compound & symmetry & case & method & remark & mean electron effective mass [m_e] \\
\hline
Hf$_{2}$N$_{2}$O & Cm & +4.5% [010]/[100] shear strain & DFT (PBE) & - & 1.23 \\
Ga2SeS & P-6m2 & - & r2SCAN+rVV10 & doubtful & 0.20 \\
ordered Ga$_{0.8}$Al$_{0.2}$As & I$\bar{4}$ & -2.4% (001) biaxial strain & r2SCAN+rVV10 & - & 0.07 \\
carobbiite (KF) & - & - & SCAN & - & 0.54 \\
ZrSi3O8 & P2/m & - & DFT (PBEsol) & - & 0.83 \\
Ga3AlPAs3 & Amm2 & +0.8% uniaxial strain along [010] & GLLB-SC & - & 0.08 \\
ZnBi$_{2}$TiO$_{6}$ & R3 & - & DFT (PBE) & - & 0.77 \\
GaAl3As4 & Cm & +3% shear strain between [001] and [010] & revPBE+D3(BJ) & - & 0.14 \\